First-principles data

Crystal	Space group	Functional	Result
C20H12CuN2O4	P21/c	r2SCAN+rVV10	energy above the hull (EAH) 228 meV/atom; E_coh per atom 5.48 eV/atom; crystal density 1.58 g/cm³
Ti2Fe3Sb2	R3m	DFT (r2SCAN)	magnetic moment per atom 0.00 μ_B/atom
Sr2PdAgIn4	Amm2	DFT (r2SCAN)	reflectivity (450 nm) 56 %; reflectivity (550 nm) 57 %; reflectivity (633 nm) 54 %; reflectivity (650 nm) 53 %
CaZr(BO3)2	R-3	r2SCAN + SOC	energy separation of the spin-split valence bands 0.00 meV; spin-splitting parameter α of the valence band 0.00 eV Å; magnitude of the conduction-band spin splitting 0.00 meV; conduction-band spin-splitting coefficient α 0.00 eV Å
Sc3Pd4Zn4	Immm	DFT (r2SCAN)	scandium 3d occupation number per atom 1.8; normalized first moment of the occupied Sc 3d projected density of states about E_F -2.15 eV; palladium 4d occupation number per atom 9.5; normalized first moment of the occupied Pd 4d projected density of states about E_F -3.51 eV; zinc 3d occupation number per atom 10; normalized first moment of the occupied Zn 3d projected density of states about E_F -7.41 eV
La2Pd3PtSn2	P3m1	DFT (r2SCAN)	plasma energy 4.77 eV; Fermi-surface rms average of v_F 5.77 ×10⁵ m/s; interconnect figure of merit ρλ 13.5 ×10⁻¹⁶ Ω m²; minimum plasma frequency 3.66 eV; maximum plasma frequency 5.24 eV; ρλ along the most favorable axis 11.5 ×10⁻¹⁶ Ω m²
L12 TmIn3	-	DFT (r2SCAN)	ε_2 at 3 eV excluding the intraband (Drude) term 9.9; ε_2 at 5 eV excluding the intraband (Drude) term 6.8
Y8MgAg2	C2/m	DFT (r2SCAN)	shortest Y–Ag distance 2.83 Å; shortest Y–Mg distance 3.17 Å